Calculated properties

Q: What does HSE06 on r2SCAN geometries give for an O atom (bonded to 3 Zn; to 1 Ga and 2 Zn without the defect; 3.20 Å from the defect) at an O vacancy holding two H (charge 0; as two H on metals; the missing O was bonded to 2 Ga and 1 Zn; nearest metals Ga at 1.7 Å, Ga at 2.9 Å, Ga at 3.1 Å, Zn at 3.6 Å and Ga at 3.7 Å) in amorphous oxide of Ga and Zn in the atomic ratio 1:1 (remark: such values missed their lab check; a learned potential made the glass; includes a lasting rearrangement of the glass; the sign means little, as η is near 1)?
A: The quadrupole coupling C_Q of ¹⁷O is 3.88 MHz.

Q: What does r²SCAN give for an O atom (bonded to 1 In and 2 Ga at 1.80 to 2.09 Å) in amorphous oxide of In and Ga in the atomic ratio 3:1 (defect-free, quenched sample 7) (remark: such values missed their lab check; a learned potential made the glass)?
A: The quadrupole coupling C_Q of ¹⁷O is 3.89 MHz and the field-gradient asymmetry η is 0.70.

Q: What does r²SCAN give for an O atom (bonded to 3 In at 2.07 to 2.12 Å) in amorphous 3:2:1 indium-gallium-zinc oxide (defect-free, quenched sample 3) (remark: such values missed their lab check; a learned potential made the glass)?
A: The quadrupole coupling C_Q of ¹⁷O is 5.72 MHz and the field-gradient asymmetry η is 0.34.

Q: What does HSE06 on r2SCAN geometries give for an O atom (bonded to 3 In and 1 Zn; 2.87 Å from the defect) at an O vacancy (charge +2; the missing O was bonded to 2 In and 1 Ga; nearest metals Ga at 2.1 Å, In at 2.4 Å, In at 2.4 Å, Zn at 2.9 Å and In at 3.5 Å) in amorphous 10:1:1 indium-gallium-zinc oxide (remark: such values missed their lab check; a learned potential made the glass)?
A: The quadrupole coupling C_Q of ¹⁷O is 1.21 MHz.

Q: What does LAK on r2SCAN geometries give for an O atom (bonded to 1 Ga and 2 Zn; 2.80 Å from the defect) at interstitial H (charge -1; as H on metal; nearest metals Zn at 1.7 Å, Zn at 1.8 Å, Zn at 1.9 Å, Zn at 2.4 Å and Ga at 3.1 Å) in amorphous 1:3:6 indium-gallium-zinc oxide (remark: such values missed their lab check; a learned potential made the glass; usually not the lowest form at this charge; includes a lasting rearrangement of the glass)?
A: The quadrupole coupling C_Q of ¹⁷O is 4.72 MHz.

Q: What does LAK on r2SCAN geometries give for an O atom (bonded to 3 Ga; 1.97 Å from the defect) at an O vacancy (charge +2; the missing O was bonded to 3 Ga; nearest metals Ga at 1.8 Å, Ga at 2.0 Å, Ga at 2.3 Å, Ga at 2.5 Å and Ga at 3.2 Å) in amorphous oxide of In and Ga in the atomic ratio 1:5 (remark: such values missed their lab check; a learned potential made the glass; includes a lasting rearrangement of the glass)?
A: The quadrupole coupling C_Q of ¹⁷O is -3.90 MHz.

Task: estimate the r²SCAN result for an O atom (bonded to 2 In and 2 Zn at 2.00 to 2.50 Å) in amorphous 5:1:6 indium-gallium-zinc oxide (defect-free, quenched sample 6) (remark: such values missed their lab check; a learned potential made the glass).
Answer: quadrupole coupling C_Q of ¹⁷O 2.31 MHz and field-gradient asymmetry η 0.57

Q: What does LAK on r2SCAN geometries give for an O atom (bonded to 1 In and 3 Ga; 2.52 Å from the defect) at an O vacancy holding two H (charge +2; as one H on metal and a hydroxyl; the missing O was bonded to 1 In and 2 Ga; nearest metals Ga at 1.9 Å, In at 2.2 Å, Ga at 2.5 Å, Ga at 2.8 Å and Ga at 3.6 Å) in amorphous oxide of In and Ga in the atomic ratio 1:2 (remark: such values missed their lab check; a learned potential made the glass; the sign means little, as η is near 1)?
A: The quadrupole coupling C_Q of ¹⁷O is 1.78 MHz.

Q: What does HSE06 on r2SCAN geometries give for an O atom (bonded to 1 In, 1 Ga and 1 Zn; 2.03 Å from the defect) at interstitial H (charge +1; as a hydroxyl; nearest metals Zn at 2.3 Å, Zn at 2.6 Å, In at 2.7 Å, Ga at 2.7 Å and Zn at 2.7 Å) in amorphous InGaZnO₄ quenched at 270 K/ps (remark: such values missed their lab check; a learned potential made the glass)?
A: The quadrupole coupling C_Q of ¹⁷O is 5.72 MHz.

Q: What does HSE06 on r2SCAN geometries give for an O atom (bonded to 1 In and 3 Zn; 2.72 Å from the defect) at an O vacancy with one H 2.8 Å away (charge -1; as H on metal; the missing O was bonded to 1 In, 1 Ga and 2 Zn; the metals nearest to the vacant site are Ga at 1.5 Å, In at 1.8 Å, Zn at 2.7 Å, Zn at 2.9 Å and Zn at 3.0 Å) in amorphous 3:1:2 indium-gallium-zinc oxide (remark: such values missed their lab check; a learned potential made the glass; it may ionize in a larger cell; metals trap two of the electrons, and in HSE06 such forms are almost never as stable as charge +1)?
A: The quadrupole coupling C_Q of ¹⁷O is 3.38 MHz.

Task: estimate the r²SCAN result for an O atom (bonded to 3 In; 3.32 Å from the defect) at an O vacancy (charge +2; the missing O was bonded to 3 In; nearest metals In at 2.3 Å, In at 2.4 Å, In at 3.3 Å, In at 3.4 Å and In at 4.0 Å) in amorphous In2O3 (remark: such values missed their lab check; a learned potential made the glass; includes a lasting rearrangement of the glass).
Answer: quadrupole coupling C_Q of ¹⁷O 5.48 MHz and field-gradient asymmetry η 0.58

Task: estimate the LAK on r2SCAN geometries result for an O atom (bonded to 2 In and 1 Zn; 3.52 Å from the defect) at an O vacancy with one H 3.9 Å away (charge -1; as H on metal; the missing O was bonded to 2 In and 1 Zn; the metals nearest to the vacant site are Ga at 1.1 Å, Zn at 1.8 Å, Zn at 2.0 Å, In at 3.3 Å and Zn at 3.4 Å) in amorphous 3:1:1 indium-gallium-zinc oxide (remark: such values missed their lab check; a learned potential made the glass; it may ionize in a larger cell; metals trap two of the electrons, and in HSE06 such forms are almost never as stable as charge +1).
Answer: quadrupole coupling C_Q of ¹⁷O 4.08 MHz

Task: estimate the HSE06 on r2SCAN geometries result for an O atom (bonded to 2 In and 1 Ga; to 3 In and 1 Ga without the defect; 3.31 Å from the defect) at an O vacancy holding two H (charge +2; as one H on metal and a hydroxyl; the missing O was bonded to 1 In and 2 Ga; nearest metals Ga at 1.8 Å, Ga at 2.0 Å, In at 2.6 Å, In at 3.3 Å and In at 3.3 Å) in amorphous In-Ga oxide (In:Ga = 2:1) (remark: such values missed their lab check; a learned potential made the glass; includes a lasting rearrangement of the glass).
Answer: quadrupole coupling C_Q of ¹⁷O -3.37 MHz

Q: What does r²SCAN give for an O atom (neighbours In at 2.08 Å (which has 4 O), In at 2.19 Å (5 O), In at 2.22 Å (5 O); 2.12 Å from the defect) at an O vacancy with one H 4.0 Å away (charge -1; as H on metal; the missing O was bonded to 4 In; the metals nearest to the vacant site are In at 1.7 Å, In at 1.9 Å, In at 2.0 Å, Zn at 3.7 Å and Ga at 3.8 Å) in amorphous 4:1:1 indium-gallium-zinc oxide (remark: such values missed their lab check; a learned potential made the glass; metals trap two of the electrons, and in HSE06 such forms are almost never as stable as charge +1)?
A: The quadrupole coupling C_Q of ¹⁷O is 5.89 MHz and the field-gradient asymmetry η is 0.17.

Task: estimate the HSE06 on r2SCAN geometries result for an O atom (bonded to 4 Zn; 2.93 Å from the defect) at an O vacancy holding two H (charge +2; as one H on metal and a hydroxyl; the missing O was bonded to 2 In and 2 Zn; nearest metals Zn at 1.9 Å, In at 2.4 Å, Zn at 2.7 Å, In at 2.7 Å and Zn at 3.1 Å) in amorphous In-Zn oxide (In:Zn = 1:2) (remark: such values missed their lab check; a learned potential made the glass).
Answer: quadrupole coupling C_Q of ¹⁷O -3.71 MHz

Task: estimate the LAK on r2SCAN geometries result for an O atom (bonded to 4 Zn; 3.55 Å from the defect) at an O vacancy (charge 0; the missing O was bonded to 2 Ga and 1 Zn; nearest metals Ga at 1.6 Å, Ga at 1.8 Å, Zn at 2.5 Å, Zn at 3.0 Å and Zn at 3.4 Å) in amorphous Ga-Zn oxide (Ga:Zn = 1:5) (remark: such values missed their lab check; a learned potential made the glass).
Answer: quadrupole coupling C_Q of ¹⁷O -1.48 MHz